crystal & symmetry & system & method & remark & result \\
\hline
ScGaTe3 & No. 156 & using the ScInTe3 cell parameters & r2SCAN+D3(BJ) & doubtful: the gap is so narrow that the bands may be inverted & hole eff. mass (directional harmonic avg.) 0.733 m_e \\
Ba2ZnN2 & No. 139 & ε_biax = -2% in the (100) plane & DFT-r2SCAN & doubtful & hole eff. mass (directional harmonic avg.) 0.712 m_e \\
ordered GaP0.8As0.2 & No. 160 & ε_[1-100] = +1.6%, uniaxial & DFT-r2SCAN & - & hole eff. mass (directional harmonic avg.) 0.222 m_e \\
cubic hafnium(IV) nitride & - & under biaxial strain of +2% in the (111) plane, other dimensions fixed & DFT-PBE & - & hole eff. mass (directional harmonic avg.) 0.577 m_e; half-trace of the in-plane stress tensor (compression negative) 7.668 GPa \\